Computed values

Crystal	Space group	System	Theory	Result
FeOsIrGe(110) surface	F-43m	-	r2SCAN meta-GGA	vacuum work function 4.94 eV
SrY3Si4	Pmmn	ISPIN = 1	r2SCAN meta-GGA	enthalpy of formation -0.79 eV atom⁻¹
Ra2ZrTaO6	P63/mmc	-	r2SCAN meta-GGA	enthalpy of formation -3.27 eV atom⁻¹
GaTiF7	Imma	-	r2SCAN meta-GGA	crystallographic density D_x 3.31 g/cm^3; E_compound − E_competing phases 36 meV per atom; cohesive energy (E_coh) 4.79 eV atom⁻¹